Within PBEsol, PdZr₂Si₂ (No. 127) is found to have an electron-phonon resistivity at 300 K of 62 μΩ cm.
Within PBEsol, Al₅CoNbTi (No. 123) is found to have an electron-phonon resistivity at 300 K of 46 μΩ cm.
Within PBEsol, Al₅Mo₃ (No. 65) (in the unit cell of Ta₃Al₅) is found to have an electron-phonon resistivity at 300 K of 90 μΩ cm.
Within PBEsol, Zn₂AgSc (No. 216) is found to have an electron-phonon resistivity at 300 K of 23 μΩ cm.
Within r²SCAN, LuZrPSe (R3m) is found to have an electron-phonon resistivity at 300 K of 58 μΩ cm.
GaNbHf₂ (No. 123) was studied in PBEsol, where its electron-phonon resistivity at 300 K equals 39 μΩ cm.
Within r²SCAN, Zn₃Cu₂Nb (No. 123) is found to have an electron-phonon resistivity at 300 K of 11 μΩ cm.
LaAg3Al2 (P6/mmm) was studied in PBEsol, where its electron-phonon resistivity at 300 K equals 37 μΩ cm.